First-principles data

According to harmonic transition-state theory on rev-vdW-DF2, CH2CHCCH* + O* -> CHCHCCH* + OH* on Mo (110) (remark: this method missed its lab check on barriers) has a 200 °C forward rate constant per site at unit coverages, log10(k/s⁻¹) of -1.1, a 300 °C forward rate constant per site at unit coverages, log10(k/s⁻¹) of 1.3, a 400 °C forward rate constant per site at unit coverages, log10(k/s⁻¹) of 3.1 and a lg(k_rev/s⁻¹) at 300 °C, site-normalised, unit coverages of 8.0.
At the harmonic transition-state theory on optB88-vdW//rev-vdW-DF2 level, *NCCN → *CCN + *N over Rh(211) (remark: the same calculation in rev-vdW-DF2 missed its lab check on barriers) shows a log10 k_fwd (s⁻¹) at 200 °C of 4.9, a log10 k_fwd (s⁻¹) at 300 °C of 6.5, a log10 k_fwd (s⁻¹) at 400 °C of 7.6 and a lg(k_rev/s⁻¹) at 300 °C, site-normalised, unit coverages of -0.5.
According to harmonic transition-state theory on RPBE//rev-vdW-DF2, *BCl3 → *BCl2 + *Cl over Ru(0001) has a log10 k_fwd (s⁻¹) at 200 °C of 12.2, a log10 k_fwd (s⁻¹) at 300 °C of 12.3, a log10 k_fwd (s⁻¹) at 400 °C of 12.4, a lg(k_rev/s⁻¹) at 300 °C, site-normalised, unit coverages of 4.7 and a reactive sticking coefficient at 300 °C (log10) of -1.6.
At the harmonic transition-state theory on RPBE//rev-vdW-DF2 level, the reaction HCl* → Cl* + H* on Si-terminated tetragonal MoSi2(112) precovered with 4.8 Cl per nm² (periodic surface cell of 1.24 square nanometres) (remark: the surface itself rearranges; the layer rearranges into a higher form than its reference, and a lower one may exist; the reactant is unbound in this method, so this means little) shows a log10 k_fwd (s⁻¹) at 200 °C of 5.2, a log10 k_fwd (s⁻¹) at 300 °C of 6.5 and a log10 k_fwd (s⁻¹) at 400 °C of 7.4.